First-principles data

Al3Zn6Sr3Si2Ge (C2, #5) by DFT (PBEsol) => energy of formation -0.35 eV per atom